DFT results

Calculations on Hf$_{2}$ZrSe$_{3}$Te$_{3}$ (space group No. 8) with vdW-DF2 yield an electronic density of states near the Fermi level (within about 0.2 eV) of 0.176 states/eV per atom.